Calculated properties

We ran LDA on a (100) slab of InSb2Se (space group P-1, no. 2) (8.0 Å slab) and found that its electron affinity is 4.69 eV.